Computed values

Calculations on CdP2 in P21/c with TASK yield a m_e* of 0.30 m_e.
Calculations on Pd3AlPb2I2 in Imm2 with DFT (LDA) yield an electronic density of states near the Fermi level (within about 0.2 eV) of 0.325 states/eV per atom.
With PET-OMAD-S (machine-learned potential), we obtain for MoWO5 in Amm2 a compression modulus of 228 GPa.
Calculations on LuBiAl2O6 in P4/mmm with DFT-r2SCAN (remark: doubtful) yield a directional harmonic mean hole mass ⟨1/m_h*⟩⁻¹ of 1.017 m_e.
With DFT-PBE, we obtain for Fe3Ir4Ni2Si3 in P-3m1 a ΔE_f of -0.27 eV/atom.
With DFT-r2SCAN, we obtain for Ga4TeSeS2 in P3m1 (remark: doubtful) a mean clamped-ion dielectric constant of 7.388.
With DFT-PBEsol, we obtain for HfPt6Si6 in P6/mmm (at 5 GPa) a change in cell volume of -2.390 %.
With DFT-PBE, we obtain for Ba2AlNbO6 in P4/mmm a calculated direct gap E_g,dir of 0.825 eV.
Calculations on NbWAl10 in R-3 (+2% uniaxial strain along [0001], other dimensions held) with DFT-PBEsol yield a calculated bandgap energy of 0.00 eV.
With DFT-PBEsol, we obtain for RuNi2Si6 in P-3m1 a volume of 13.6 Å3/atom.
Calculations on Al6N5P in P3m1 with DFT-PBEsol yield a ΔE_f of -1.17 eV/atom.
Calculations on W3CrO12 in Cm (at 5 GPa) with DFT-r2SCAN yield a lattice constant a of 10.50 Å, a b-axis lattice constant of 10.54 Å, a length of lattice vector c of 3.845 Å, a crystallographic density D_x of 6.207 g/cm3, a mean nearest-neighbor separation of 1.756 Å and a mean distance between the chromium site and the 6 closest atoms of 1.863 Å.
With HSE06@PBE, we obtain for MgSn5O6 in P4mm a calculated bandgap energy of 0.94 eV.
With DFT-PBE, we obtain for HfSi3C4 in P-4m2 (remark: doubtful) a directional harmonic mean hole mass ⟨1/m_h*⟩⁻¹ of 0.744 m_e.
With PET-MAD-S 1.6 (machine-learned potential), we obtain for Li2Ca4HgCd in R-3m a compression modulus of 26 GPa.
Calculations on InB5N3P3 in P-6m2 with rev-vdW-DF2 (remark: doubtful) yield an electronic density of states near the Fermi level (within about 0.4 eV) of 0.069 states/eV per atom.
Calculations on LiMn2O3F in Pnma with PBE+U yield a lattice constant a of 5.846 Å, a b-axis lattice constant of 6.127 Å and a length of lattice vector c of 8.764 Å.
Calculations on MnCo2NiB4 in Pm with DFT-PBEsol yield a volume of 7.7 Å3/atom.
With DFT-r2SCAN, we obtain for WSiC2 in Pm a volume of 11.7 Å3/atom.
With GW (G₀W₀@PBE), we obtain for Hf2TiSiO8 in I-4m2 (+2.4% uniaxial strain along [110]) a calculated bandgap energy of 6.13 eV.
With DFT-PBE, we obtain for GeSiO4 in Fmmm (at 16 GPa) a calculated bandgap energy of 4.75 eV.
Calculations on LaYO3 in P3m1 with DFT-PBE yield a compression modulus of 121 GPa.
With DFT-r2SCAN, we obtain for B2 HgMn a ΔE_f of 0.03 eV/atom. Experiment gives it a formation enthalpy of -1 kcal/mol, or -0.0217 eV/atom.
Calculations on PdNiSi2 in Pmm2 with DFT-PBE yield an electronic density of states near the Fermi level (within about 0.4 eV) of 0.284 states/eV per atom.